First-principles data

When the reaction Cu* + en(g) → Cu(en)* (en = ethylenediamine) at a top Cu atom (originally bonded to 4 Cl) on CuCl₂ (001) surface (cell area 1.67 nm²) is calculated with HSE06-D3(BJ)//r2SCAN+rVV10 (remark: not checked against measurements; a lower magnetic state may exist; its electronic state is in doubt), the energy of reaction for ligand uptake is -0.89 eV.

We ran RPBE//r2SCAN+rVV10 on the reaction In(Me2amd)2* + F* + H(Me2amd)(g) → In(Me2amd)3* + HF(g) (Me2amd = N,N'-dimethylacetamidinate) at a top In atom (originally bonded to 6 F) on InF₃ (01-12) surface (cell area 1.17 nm²) (remark: not checked against measurements; a state may be metastable; crowded by its periodic images) and found that its energy of reaction for ligand uptake is 0.95 eV.

We ran r2SCAN+rVV10 on the reaction Zr(OCH3)2* + F* + Si(CH3)3(OCH3)(g) → Zr(OCH3)3* + SiF(CH3)3(g) at a top Zr atom (originally bonded to already come out onto the surface, 6.4 Å from its site, and has 6 F) on fluorinated monoclinic ZrO₂(-111) surface at a F coverage of 18.0 nm⁻² (on a reconstructed surface, cell area 1.33 nm²) (remark: not checked against measurements; includes a rearrangement of the surface; the surface has many rebuilt forms, and lower ones may exist; the surface is metastable, as it has a lower form) and found that its energy of reaction for ligand uptake is -0.28 eV.

When the reaction SrH* + F* + SiH4(g) → SrH2* + SiH3F(g) at a top Sr atom (originally bonded to 7 F) on SrF₂ (111) surface (cell area 1.29 nm²) is calculated with RPBE//r2SCAN+rVV10 (remark: not checked against measurements), the energy of reaction for ligand uptake is 1.34 eV.

We ran rev-vdW-DF2//r2SCAN+rVV10 on the reaction Sc* + F* + HNMe2(g) → Sc(NMe2)* + HF(g) at a top Sc atom (originally bonded to 5 F) on ScF3(100) at its fivefold site (1.62 nm² cell) (remark: not checked against measurements; a state may be metastable) and found that its energy of reaction for ligand uptake is 1.16 eV.

When the reaction ZrH2* + F* + H2(g) → ZrH3* + HF(g) at a top Zr atom (originally bonded to 6 F) on (100) face of β-ZrF₄ (cell area 1.54 nm²) is calculated with r2SCAN+rVV10 (remark: not checked against measurements), the energy of reaction for ligand uptake is 2.22 eV.

When the reaction Al(PMe3)* + PMe3(g) → Al(PMe3)2* at a top Al atom (originally bonded to 5 F) on amorphous AlF3 (1.39 nm² cell) is calculated with ωB97M-V//r2SCAN+rVV10 (remark: not checked against measurements; a state may be metastable; one site of one small amorphous model), the energy of reaction for ligand uptake is -1.09 eV.

We ran RPBE//r2SCAN+rVV10 on the reaction Si* + F* + HBr(g) → SiBr* + HF(g) at a top Si atom (originally bonded to 3 O and 1 F) on α-cristobalite SiO2(101) with 4.9 F per nm² (1.63 nm² cell) (remark: not checked against measurements) and found that its energy of reaction for ligand uptake is 0.60 eV.

We ran RPBE//r2SCAN+rVV10 on the reaction Ti* + H(Me2amd)(g) → Ti(Me2amd)* + H* (on O) (Me2amd = N,N'-dimethylacetamidinate) at a top Ti atom (originally bonded to 5 O) on TiO₂ (rutile, P4₂/mnm, clean (110) surface) (cell area 1.15 nm²) (remark: not checked against measurements; sensitive to the slab's thickness) and found that its energy of reaction for ligand uptake is -0.31 eV.

We ran rev-vdW-DF2//r2SCAN+rVV10 on the reaction Zn* + en(g) → Zn(en)* (en = ethylenediamine) at a top Zn atom (originally bonded to 4 F and 1 O) on fluorinated ZnO(10-10) in the wurtzite structure, 11.9×10¹⁴ F/cm² (cell area 1.34 nm²) (remark: not checked against measurements; the surface is metastable, as it has a lower form) and found that its energy of reaction for ligand uptake is -1.83 eV.

We ran RPBE//r2SCAN+rVV10 on the reaction Mg(CH3)* + Cl* + CH4(g) → Mg(CH3)2* + HCl(g) at a top Mg atom (originally bonded to 5 Cl) on MgCl2(10-14) (1.56 nm² cell) (remark: not checked against measurements) and found that its energy of reaction for ligand uptake is 2.81 eV.

We ran RPBE//r2SCAN+rVV10 on the reaction Al(CH3)2* + F* + CH4(g) → Al(CH3)3* + HF(g) at a top Al atom (originally bonded to 2 O and 2 F) on a-Al₂O₃ with 7.2 F/nm² (cell area 1.11 nm²) (remark: not checked against measurements; a state may be metastable; one patch of a glass that a learned potential made; the surface is metastable, as it has a lower form) and found that its energy of reaction for ligand uptake is 3.35 eV.

When the reaction Ga(CF3COO)* + CF3COOH(g) → Ga(CF3COO)2* + H* (on O) at a top Ga atom (originally bonded to 3 O) on adsorbate-free β-Ga₂O₃(010) (cell area 1.37 nm²) is calculated with rev-vdW-DF2//r2SCAN+rVV10 (remark: not checked against measurements; a state may be metastable; the surface is metastable, as it has a lower form), the energy of reaction for ligand uptake is -2.64 eV.

When the reaction Ni* + PMe3(g) → Ni(PMe3)* at the added Ni atom (originally bonded to 4 Cl) on NiCl2(10-14) with one added NiCl2 unit (1.44 nm² cell) is calculated with RPBE//r2SCAN+rVV10 (remark: not checked against measurements; another spin state is close in energy; its electronic state is in doubt), the energy of reaction for ligand uptake is -1.28 eV.

We ran r2SCAN+rVV10 on the reaction HfBr2* + Cl* + HBr(g) → HfBr3* + HCl(g) at a top Hf atom (originally bonded to 4 O and 3 Cl) on chlorinated (-111) facet of m-HfO₂ carrying 9.2 Cl per square nanometre (cell area 1.31 nm²) (remark: not checked against measurements; includes the strain of a crowded layer; may include a rearrangement of the surface) and found that its energy of reaction for ligand uptake is 0.02 eV.

We ran r2SCAN+rVV10 on the reaction La(acac)2* + Cl* + Hacac(g) → La(acac)3* + HCl(g) at a top La atom (originally bonded to 8 Cl) on LaCl3(10-10) (1.96 nm² cell) (remark: not checked against measurements) and found that its energy of reaction for ligand uptake is 0.24 eV.

When the reaction LaBr2* + F* + HBr(g) → LaBr3* + HF(g) at a top La atom (originally bonded to 9 F) on LaF₃ (0001) surface (cell area 1.33 nm²) is calculated with RPBE//r2SCAN+rVV10 (remark: not checked against measurements), the energy of reaction for ligand uptake is 0.15 eV.

We ran ωB97M-V//r2SCAN+rVV10 on the reaction Y* + F* + SiH4(g) → YH* + SiH3F(g) at a top Y atom (originally bonded to 8 F) on YF₃ (010) surface (cell area 1.66 nm²) (remark: not checked against measurements) and found that its energy of reaction for ligand uptake is 1.30 eV.

When the reaction Ga(CH3)2* + F* + Al(CH3)3(g) → Ga(CH3)3* + AlF(CH3)2(g) at a top Ga atom (originally bonded to 5 F) on amorphous GaF₃ (cell area 1.39 nm²) is calculated with rev-vdW-DF2//r2SCAN+rVV10 (remark: not checked against measurements; a state may be metastable; one site of one small amorphous model), the energy of reaction for ligand uptake is -0.77 eV.

When the reaction Ca* + F* + SiBr4(g) → CaBr* + SiFBr3(g) at a top Ca atom (originally bonded to 7 F) on CaF2(111) (1.52 nm² cell) is calculated with rev-vdW-DF2//r2SCAN+rVV10 (remark: not checked against measurements), the energy of reaction for ligand uptake is -0.63 eV.

We ran ωB97M-V//r2SCAN+rVV10 on the reaction Zr(acac)* + F* + Hacac(g) → Zr(acac)2* + HF(g) at a top Zr atom (originally bonded to 6 F) on amorphous ZrF₄ (cell area 1.39 nm²) (remark: not checked against measurements; a state may be metastable; crowded by its periodic images; one site of one small amorphous model) and found that its energy of reaction for ligand uptake is -0.63 eV.

We ran ωB97M-V//r2SCAN+rVV10 on the reaction Sc(acac)* + Hacac(g) → Sc(acac)2* + H* (on O) at a top Sc atom (originally bonded to 5 O) on bare bixbyite Sc₂O₃(111) surface (cell area 1.67 nm²) (remark: not checked against measurements; a state may be metastable) and found that its energy of reaction for ligand uptake is -1.89 eV.

When the reaction Hf* + F* + Si(CH3)3(OCH3)(g) → Hf(OCH3)* + SiF(CH3)3(g) at a top Hf atom (originally bonded to 6 F) on HfF4(100) (1.52 nm² cell) is calculated with rev-vdW-DF2//r2SCAN+rVV10 (remark: not checked against measurements), the energy of reaction for ligand uptake is -0.57 eV.

We ran r2SCAN+rVV10 on the reaction Mg(CO)* + CO(g) → Mg(CO)2* at a top Mg atom (originally bonded to 5 F) on MgF₂ (110) surface (cell area 1.58 nm²) (remark: not checked against measurements; a state may be metastable) and found that its energy of reaction for ligand uptake is 1.62 eV.

We ran rev-vdW-DF2//r2SCAN+rVV10 on the reaction Y* + F* + Sn(acac)2(g) → Y(acac)* + SnF(acac)(g) at a top Y atom (originally bonded to 3 O and 3 F) on fluorinated Y₂O₃(111) surface of the bixbyite phase at a F coverage of 3.1 nm⁻² (cell area 1.94 nm²) (remark: not checked against measurements; a state may be metastable) and found that its energy of reaction for ligand uptake is 0.10 eV.

We ran r2SCAN+rVV10 on the reaction Sn(acac)* + F* + Sn(acac)2(g) → Sn(acac)2* + SnF(acac)(g) at a top Sn atom (originally bonded to 5 O and 1 F) on SnO₂(110) (rutile, fluorinated, F coverage 9.3 nm⁻²) (cell area 1.29 nm²) (remark: not checked against measurements; a state may be metastable; sensitive to the slab's thickness) and found that its energy of reaction for ligand uptake is 0.75 eV.

We ran ωB97M-V//r2SCAN+rVV10 on the reaction ZnI* + F* + SiI4(g) → ZnI2* + SiFI3(g) at a top Zn atom (originally bonded to 5 F) on ZnF₂ (110) surface (cell area 1.65 nm²) (remark: not checked against measurements; a state may be metastable) and found that its energy of reaction for ligand uptake is -0.77 eV.

We ran ωB97M-V//r2SCAN+rVV10 on the reaction Zr* + H(Me2amd)(g) → Zr(Me2amd)* + H* (on O) (Me2amd = N,N'-dimethylacetamidinate) at a top Zr atom (originally bonded to 6 O) on clean monoclinic ZrO₂(-111) surface (cell area 1.33 nm²) (remark: not checked against measurements) and found that its energy of reaction for ligand uptake is -2.23 eV.

We ran r2SCAN+rVV10 on the reaction Co* + TMEDA(g) → Co(TMEDA)* (TMEDA = tetramethylethylenediamine) at the added Co atom (originally bonded to 4 Cl) on CoCl₂(10-14) with an extra CoCl₂ formula unit (cell area 1.49 nm²) (remark: not checked against measurements) and found that its energy of reaction for ligand uptake is -2.74 eV.